Computed values

## Y<sub>3</sub>GeS<sub>2</sub> in #71
r2SCAN results
remark: metallic, and in good metals electrons carry most of the heat
bulk over shear modulus: 1.46
longitudinal sound speed: 5.74 km/s
transverse sound speed: 3.44 km/s
mean sound speed: 3.80 km/s
Debye temperature: 400 K
minimum lattice thermal conductivity: 0.87 W/(m K)

## Ti4Si2CN in P-3m1
r2SCAN results
shear modulus: 128 GPa
Young's modulus: 312 GPa
Poisson ratio: 0.22
density: 4.53 g/cm³
hydrostatic bulk modulus: 182 GPa
universal anisotropy index: 0.18

## Au<sub>3</sub>NiHf<sub>2</sub> in #99
r2SCAN results
bulk modulus: 175 GPa

## ZnRu<sub>2</sub>Sc<sub>8</sub> in #44
r2SCAN results
absorption of a small sphere in water (400 to 700 nm): 13 μm²/μm³
absorption of a small sphere in water (700 to 1350 nm): 4.5 μm²/μm³

## PtRh<sub>2</sub>Ca<sub>8</sub> in #8
r2SCAN results
field gradient Vzz (Rh): -6.48 ×10²¹ V/m²
field gradient's asymmetry (Rh): 0.15

## PuNiK<sub>2</sub>O<sub>6</sub> in #139
r2SCAN+U results
electron mass (in the ab plane): 2.1 m_e

## SnGaPd<sub>4</sub>Sc<sub>2</sub> in #166
r2SCAN results
interband ε2 (0.5 eV): 61
interband ε2 (0.75 eV): 37
interband ε2 (1 eV): 27
interband ε2 (1.25 eV): 15
interband ε2 (1.5 eV): 24
interband ε2 (2 eV): 7.7

## Bi<sub>5</sub>Zn<sub>2</sub>Ca<sub>5</sub> in #12
r2SCAN+rVV10 results
resistivity times mean free path along worst axis: 77.5 ×10⁻¹⁶ Ω m²

## NiLaC<sub>2</sub> in #38
r2SCAN results
unscreened plasma energy of free electrons: 3.13 eV
least unscreened plasma energy over polarisations: 2.56 eV
lowest plasmon: 13.67 eV
interband onset: 0.49 eV
sunlight absorbed by an opaque piece: 59 %
daylight through a 10 nm film: 38 %

## YBa<sub>2</sub>TlO<sub>5</sub> in #36
r2SCAN results
energy above hull: 27 meV/atom
cohesive energy: 5.28 eV/atom
density: 7.05 g/cm³
formation energy with spin-orbit coupling: -2.551 eV/atom

## K2InAsCl6 in R3
r2SCAN+rVV10 results
energy above hull: 219 meV/atom
cohesive energy: 2.98 eV/atom
density: 2.68 g/cm³

## Sn<sub>2</sub>Ca<sub>5</sub>P<sub>6</sub> in #55
r2SCAN results
bulk over shear modulus: 2.09
longitudinal sound speed: 5.18 km/s
transverse sound speed: 2.80 km/s
mean sound speed: 3.13 km/s
Debye temperature: 323 K
minimum lattice thermal conductivity: 0.72 W/(m K)

## Sr2Ag5Zn4 in Fmmm
r2SCAN results
formation energy: -0.20 eV per atom

## SnCoBi<sub>2</sub>O<sub>6</sub> in #14
r2SCAN+U shifted to the HSE06 gap results
refractive index at 589 nm (along b): 2.43
refractive index at 589 nm (along c): 2.47
refractive index at 589 nm (perpendicular to the bc plane): 2.48

## In<sub>3</sub>TiHf<sub>4</sub> in #123
r2SCAN results
mean interband ε2 from 800 to 2500 nm: 31

## K<sub>2</sub>EuC<sub>2</sub>O<sub>6</sub> in #166
r2SCAN results
distance to the next valence band of its spin: 0.00 eV

## WGd<sub>2</sub>O<sub>6</sub> in #13
r2SCAN shifted to the HSE06 gap results
onset of direct absorption at 1 per μm: 4.89 eV
calculated onset above band gap: 0.15 eV
onset of direct absorption at 10 per μm: 5.11 eV
direct absorption at 589 nm: 0.00 per μm
efficiency of an ideal solar cell 0.5 μm thick by direct absorption: 0.0 %

## Sr2Mg6Zn3 in P-62m
r2SCAN results
states at the Fermi level: 0.66 per eV per atom

## HoZnAsO in P4/nmm
r2SCAN results
nearest neighbours (Ho–O): 2.23 Å
nearest neighbours (Zn–As): 2.53 Å

## Zn<sub>5</sub>Pd<sub>2</sub> in #127
r2SCAN results
mean Bader basin volume (Pd): 17.2 Å³
mean Bader basin volume (Zn): 14.0 Å³

## MgBaSe<sub>2</sub> in #62
r2SCAN+rVV10 results
electron effective mass: 0.48 electron masses

## Zn<sub>2</sub>Ni<sub>5</sub>GeB<sub>2</sub> in #127
r2SCAN results
states at the Fermi level: 0.44 per eV per atom

## InIr<sub>2</sub>Mg<sub>4</sub>Ge in #187
r2SCAN results
plasma frequency: 4.67 eV
rms Fermi velocity: 5.02 ×10⁵ m/s
resistivity times mean free path: 13.2 ×10⁻¹⁶ Ω m²
lowest plasma frequency: 3.03 eV
highest plasma frequency: 5.30 eV
resistivity times mean free path along best axis: 11.3 ×10⁻¹⁶ Ω m²

## La3CuAl in C2/m
r2SCAN results
plasma frequency: 2.39 eV
rms Fermi velocity: 2.69 ×10⁵ m/s
resistivity times mean free path: 25.1 ×10⁻¹⁶ Ω m²
lowest plasma frequency: 2.20 eV
highest plasma frequency: 2.59 eV
resistivity times mean free path along best axis: 21.8 ×10⁻¹⁶ Ω m²

## Sn<sub>3</sub>Pd<sub>2</sub>RhY<sub>3</sub> in #189
r2SCAN results
states at Fermi level with spin-orbit coupling: 0.38 per eV per atom

## Ga<sub>2</sub>Co<sub>3</sub>Y in #65
r2SCAN results
states at the Fermi level: 0.33 per eV per atom

## Rh<sub>5</sub>VTi<sub>6</sub> in #71
r2SCAN results
interband ε2 (0.5 eV): 67
interband ε2 (0.75 eV): 53
interband ε2 (1 eV): 47
interband ε2 (1.25 eV): 47
interband ε2 (1.5 eV): 42
interband ε2 (2 eV): 24

## Al<sub>2</sub>W<sub>3</sub>GeSi<sub>3</sub> in #5
r2SCAN results
permittivity at 633 nm (ε1): 20
permittivity at 633 nm (ε2): 15

## La6InGe2 in Immm
r2SCAN results
mean Bader charge (La): 0.86 e
mean Bader charge (In): -1.94 e
mean Bader charge (Ge): -1.60 e

## La4CuO7 in C2/m
r2SCAN results
electron density of states mass: 4.3 m_e
effective density of conduction states at 300 K: 2.2e+20 per cm³
distance to the next conduction band of its spin: 1.84 eV
hole mass: 0.73 m_e
hole density of states mass: 2.7 m_e
effective density of valence states at 300 K: 1.1e+20 per cm³

## NiCa<sub>3</sub>Sr in #221
r2SCAN results
calculated band gap: 0.00 eV

## BiNbTi<sub>2</sub> in #123
r2SCAN results
bulk modulus: 126 GPa